Simulation summary

Within DFT (r2SCAN), hexagonal HfFe$_2$Be$_3$ in #191 is found to have a ρ of 7.55 g/cm3, an energy above the convex hull of competing phases of 137 meV/atom, an E$_{coh}$ per atom of 4.62 eV/atom and a total DOS at the Fermi energy of 0.54 per eV per atom.
Within DFT (r2SCAN), tetragonal La$_2$Zn$_4$ThO$_4$S$_5$ in #119 is found to have a ρ of 5.23 g/cm3 and an E$_{coh}$ per atom of 5.13 eV/atom.
Within r²SCAN+rVV10, monoclinic YZr$_2$O$_5$Cl in #14 is found to have a ρ of 5.28 g/cm3, an energy above the convex hull of competing phases of 26 meV/atom and an E$_{coh}$ per atom of 7.22 eV/atom.
monoclinic Sc$_5$Zr$_4$N$_{10}$ in #12 was studied in r²SCAN+rVV10, where its ρ equals 5.28 g/cm3, its energy above the convex hull of competing phases equals 49 meV/atom, its E$_{coh}$ per atom equals 6.96 eV/atom and its total DOS at the Fermi energy equals 0.12 per eV per atom.
Within r²SCAN+rVV10, Y5Te6 in R-3m (no spin) is found to have a ρ of 5.82 g/cm3, an E$_{coh}$ per atom of 4.91 eV/atom and a total DOS at the Fermi energy of 0.417 per eV per atom.
Within DFT (r2SCAN), monoclinic BaPbO$_2$ in #14 is found to have a ρ of 7.04 g/cm3, an energy above the convex hull of competing phases of -43 meV/atom and an E$_{coh}$ per atom of 4.71 eV/atom.
Experiment gives MoTe2 (P63/mmc) a density of 7.7 g/cm³ and a cohesive energy of 4.05 eV per atom (heats of formation). hexagonal MoTe$_2$ was studied in r²SCAN+rVV10, where its ρ equals 7.57 g/cm3, its energy above the convex hull of competing phases equals -79 meV/atom and its E$_{coh}$ per atom equals 3.98 eV/atom.
Within r²SCAN+rVV10, hexagonal RbTaW$_2$Se$_6$ in #193 is found to have a ρ of 7.07 g/cm3, an energy above the convex hull of competing phases of -11 meV/atom and an E$_{coh}$ per atom of 5.09 eV/atom.
Within DFT (r2SCAN), Ba8ScHf3Ta4O24 in Pm-3m is found to have a ρ of 8.21 g/cm3, an energy above the convex hull of competing phases of 25 meV/atom, an E$_{coh}$ per atom of 6.90 eV/atom and a total DOS at the Fermi energy of 0.21 per eV per atom.
Within DFT (r2SCAN), trigonal CuHf$_2$CS$_2$ in #156 is found to have a ρ of 8.76 g/cm3, an energy above the convex hull of competing phases of 56 meV/atom, an E$_{coh}$ per atom of 6.26 eV/atom and a total DOS at the Fermi energy of 0.18 per eV per atom.
Within r²SCAN+rVV10, AlTe in P63/mmc is found to have a ρ of 4.08 g/cm3, an energy above the convex hull of competing phases of 3 meV/atom and an E$_{coh}$ per atom of 3.55 eV/atom.
Within r²SCAN+D4, Nb2S in P4/nmm is found to have a ρ of 6.97 g/cm3, an energy above the convex hull of competing phases of 32 meV/atom and a total DOS at the Fermi energy of 0.68 per eV per atom.
Within DFT (r2SCAN), monoclinic AgMg$_8$Cd$_7$Te$_{16}$ in #6 is found to have a ρ of 4.74 g/cm3, an energy above the convex hull of competing phases of 25 meV/atom and an E$_{coh}$ per atom of 2.65 eV/atom.
Within DFT (r2SCAN), tetragonal Li$_7$BiSe$_2$ in #139 is found to have a ρ of 3.75 g/cm3, an energy above the convex hull of competing phases of 32 meV/atom and an E$_{coh}$ per atom of 2.92 eV/atom.
Within r²SCAN+rVV10, monoclinic AgZnAlTe$_3$ in #8 is found to have a ρ of 5.46 g/cm3, an energy above the convex hull of competing phases of 17 meV/atom and an E$_{coh}$ per atom of 3.11 eV/atom.
Within DFT (r2SCAN), monoclinic Ti$_{20}$Ga$_7$Sn$_8$ in #12 is found to have a ρ of 6.43 g/cm3, an energy above the convex hull of competing phases of 36 meV/atom, an E$_{coh}$ per atom of 4.45 eV/atom and a total DOS at the Fermi energy of 0.67 per eV per atom.
Within r²SCAN+rVV10, ZnGaSbTe in Pmm2 is found to have a ρ of 5.64 g/cm3, an energy above the convex hull of competing phases of 18 meV/atom and an E$_{coh}$ per atom of 2.86 eV/atom.
tetragonal InBrF$_2$ in #136 was studied in DFT (r2SCAN), where its ρ equals 5.15 g/cm3, its energy above the convex hull of competing phases equals 26 meV/atom and its E$_{coh}$ per atom equals 3.54 eV/atom.
Within DFT (r2SCAN), monoclinic Mg$_2$S$_2$Cl$_3$ in #5 is found to have a ρ of 2.01 g/cm3 and an E$_{coh}$ per atom of 3.44 eV/atom.
Within r²SCAN+rVV10, CsBe3Si5P9 in P2221 is found to have a ρ of 2.87 g/cm3, an energy above the convex hull of competing phases of 55 meV/atom, an E$_{coh}$ per atom of 4.20 eV/atom and a total DOS at the Fermi energy of 0.11 per eV per atom.
Within DFT (r2SCAN), orthorhombic CaRuAl in #74 is found to have a ρ of 4.97 g/cm3, an energy above the convex hull of competing phases of 169 meV/atom, an E$_{coh}$ per atom of 4.30 eV/atom and a total DOS at the Fermi energy of 0.52 per eV per atom.
Within hybrid DFT (HSE06), monoclinic Gd$_7$HfV$_7$SiO$_{32}$ in #8 is found to have a ρ of 5.65 g/cm3 and an energy above the convex hull of competing phases of 27 meV/atom.
Sn2WO5 in Cmcm was studied in DFT-PBEsol, where its ρ equals 5.97 g/cm3 and its energy above the convex hull of competing phases equals 115 meV/atom.
orthorhombic BiSbS$_3$ in #62 was studied in r²SCAN+rVV10, where its ρ equals 5.72 g/cm3, its energy above the convex hull of competing phases equals 2 meV/atom and its E$_{coh}$ per atom equals 3.30 eV/atom.
Ni4Mn3ScTi8O24 in R3 was studied in DFT (r2SCAN), where its ρ equals 4.83 g/cm3, its energy above the convex hull of competing phases equals 26 meV/atom, its E$_{coh}$ per atom equals 6.18 eV/atom and its total DOS at the Fermi energy equals 0.28 per eV per atom.
Within DFT (r2SCAN), ScHf7N10 in P1 is found to have a ρ of 10.41 g/cm3, an energy above the convex hull of competing phases of 58 meV/atom, an E$_{coh}$ per atom of 7.23 eV/atom and a total DOS at the Fermi energy of 0.13 per eV per atom.
Within r²SCAN+rVV10, trigonal PbMn$_2$O$_6$ in #162 is found to have a ρ of 7.19 g/cm3, an energy above the convex hull of competing phases of -31 meV/atom and an E$_{coh}$ per atom of 4.77 eV/atom.
rhombohedral HeSc$_7$As$_7$ in #146 (spin-paired calculation) was studied in DFT (r2SCAN), where its ρ equals 4.73 g/cm3, its E$_{coh}$ per atom equals 4.54 eV/atom and its total DOS at the Fermi energy equals 0.094 per eV per atom.
tetragonal Li$_2$HgSiTe$_4$ in #121 was studied in r²SCAN+rVV10, where its ρ equals 5.21 g/cm3, its energy above the convex hull of competing phases equals 12 meV/atom and its E$_{coh}$ per atom equals 2.85 eV/atom.
Within r²SCAN+rVV10, orthorhombic CsSiF$_5$ in #19 is found to have a ρ of 3.89 g/cm3 and an E$_{coh}$ per atom of 4.89 eV/atom.
cubic ScMgAu$_2$ in #225 was studied in DFT (r2SCAN), where its ρ equals 10.47 g/cm3, its energy above the convex hull of competing phases equals -19 meV/atom, its E$_{coh}$ per atom equals 3.93 eV/atom and its total DOS at the Fermi energy equals 0.47 per eV per atom.
monoclinic IrSiS in #14 was studied in r²SCAN+rVV10, where its ρ equals 8.83 g/cm3, its energy above the convex hull of competing phases equals -35 meV/atom and its E$_{coh}$ per atom equals 5.89 eV/atom.